Computed values

a calculation of masses (PBEsol's bands fitted to HSE06's, with spin-orbit coupling) predicts that CsCaI3 in P63/mmc (carriers: both) has a min[E_CB2(k) − E_CB1(k)] for k near the CBM (HSE06) of 0.50 eV, an average effective mass of holes with the HSE06 hybrid functional of 0.85 m_0, a smallest principal hole effective mass (HSE06) of 0.59 m_0, a m_h* in the heaviest direction (HSE06) of 5.60 m_0, a HSE06 hole DOS mass of 1.48 m_0 and an assured m*_DOS,h (HSE06) of 1.48 m_0.

a calculation of masses (PBEsol's bands fitted to HSE06's, with spin-orbit coupling) gives ZnPbGeSe4 in I222 (carriers: electrons) a min[E_CB2(k) − E_CB1(k)] for k near the CBM (HSE06) of 0.70 eV and a min[E_CB2(k) − E_CB1(k)] for k near the CBM (HSE06, up to 5 eV) of 0.7 eV.

a calculation of masses (PBEsol's bands fitted to HSE06's, with spin-orbit coupling) predicts that ordered AgIn0.5Al0.5Te2 in I-4 (carriers: electrons) has a min[E_CB2(k) − E_CB1(k)] for k near the CBM (HSE06) of 1.19 eV.

a calculation of masses (PBEsol's bands fitted to HSE06's, without spin-orbit coupling) predicts that InRhK2H6 in Fm-3m (carriers: electrons) has a min[E_CB2(k) − E_CB1(k)] for k near the CBM (HSE06) of 0.00 eV.